Calculated properties

Al₅As₃PSb (space group Cm)
functional: PBEsol+D3
remark: doubtful: it includes the strain energy of another functional's geometry
energy of mixing from Al5As4Sb and Al5P4Sb in the Imm2 structure: 1.863 meV/atom